First-principles data

When O6Pb2SnTi [P4mm, #99] is calculated with DFT-PBEsol, the effective mass of electrons is 0.49 m_0.

We ran rev-vdW-DF2 on AgAlCs2F6 [Fm-3m, #225] and found that its effective mass of electrons is 0.56 m_0.

When β-quartz GeO2 [P6222] is calculated with DFT-r2SCAN, the effective mass of electrons is 0.39 m_0.

When Ca2LaTaO6 [I4/m] is calculated with DFT-PBEsol (remark: doubtful), the effective mass of electrons is 0.45 m_0.

We ran DFT-PBE on AlGa2O6Sc [R3, #146] and found that its effective mass of electrons is 0.35 m_0.

When Sn3CdO4 [C2/m] is calculated with rev-vdW-DF2, the effective mass of electrons is 0.49 m_0.

We ran DFT (LDA) on CaPbSe2 [R-3m, #166] and found that its effective mass of electrons is 0.19 m_0.

When HfO6Si2 [C2/c, #15] is calculated with DFT-PBEsol (remark: doubtful), the effective mass of electrons is 1.10 m_0.

We ran DFT-r2SCAN on O6Pb2TiZr [P4mm, #99] ((001)-plane biaxial strain: +1.2%) (remark: doubtful) and found that its effective mass of electrons is 0.93 m_0.

We ran PBE+D3 on As4Cu6K3Na3 [Cm, #8] ((001)-plane biaxial strain: -1.5%) (remark: doubtful) and found that its effective mass of electrons is 0.29 m_0.

When greenockite (CdS) is calculated with DFT-r2SCAN, the effective mass of electrons is 0.16 m_0. Experiment gives CdS (P63mc) an electron mass of 0.2 m_e (at Γ).

We ran DFT-r2SCAN on HfO4Ti [R-3m, #166] and found that its effective mass of electrons is 1.14 m_0.

When AlCaN2Tl [Cm, #8] is calculated with DFT-PBEsol (remark: doubtful), the effective mass of electrons is 0.60 m_0.

When W2Mo2Se7Te [P3m1] (-4.5% biaxial strain in the (0001) plane, other dimensions held) is calculated with PBE+D3(BJ), the effective mass of electrons is 0.37 m_0.

When Ge5Si11 [Pm, #6] is calculated with DFT-PBE (remark: doubtful: the gap is so narrow that the bands may be inverted), the effective mass of electrons is 0.29 m_0.

We ran DFT (LDA) on K3S4Sb [Cmc21, #36] ((001)-plane biaxial strain: +2%) and found that its effective mass of electrons is 0.46 m_0.

We ran DFT-PBE on GaInBN3 [P3m1] and found that its effective mass of electrons is 0.16 m_0.

We ran DFT-PBEsol on GaIn3N6Sc2 [Cm, #8] ((100)-plane biaxial strain: -1%) and found that its effective mass of electrons is 0.19 m_0.

We ran DFT (LDA) on O8Ti3Zr [Cmmm, #65] (under +3% shear between [100] and [010]) and found that its effective mass of electrons is 0.90 m_0.

When wurtzite CdSe (+2.4% biaxial strain in (0001), no Poisson relaxation) is calculated with PBE+D3(BJ), the effective mass of electrons is 0.06 m_0. As measured, unstrained CdSe (P63mc) has an electron mass of 0.13 m_e (mean value).

We ran revPBE on LaO8Si2Ta [I-4m2, #119] (remark: doubtful) and found that its effective mass of electrons is 2.38 m_0.

We ran DFT-PBE on Ag2BaTe4Zr [Cmm2, #35] (-0.5% uniaxial deformation along [010]) and found that its effective mass of electrons is 0.50 m_0.

When BiCl12Cs4Nb [P-3m1, #164] is calculated with DFT-PBE (remark: doubtful), the effective mass of electrons is 4.48 m_0.

When NbO5Ta [P2/m, #10] (under +1.5% shear between [001] and [010]) is calculated with DFT-r2SCAN (remark: doubtful), the effective mass of electrons is 0.72 m_0.